[r2SCAN+rVV10] single Cu adatom supported on a MoSe₂ monolayer sheet: distance to the nearest Se atom (at the easiest hop's saddle) = 2.34 Å, height above the clean surface's outermost atom (at the easiest hop's saddle) = 1.65 Å, Bader charge (at the easiest hop's saddle) = 0.26 e, magnitude of its Hirshfeld spin moment (at the easiest hop's saddle) = 0.35 μB
[r2SCAN+rVV10] single F adatom supported on a WSe₂ monolayer sheet: distance to the nearest Se atom (at its lowest site) = 2.02 Å, height above the clean surface's outermost atom (at its lowest site) = 1.74 Å, Bader charge (at its lowest site) = -0.59 e, magnitude of its Hirshfeld spin moment (at its lowest site) = 0.28 μB